Computed values

With DFT-r2SCAN, we obtain for Mn7GeN2 (space group #123) an energy of formation of -0.34 eV per atom.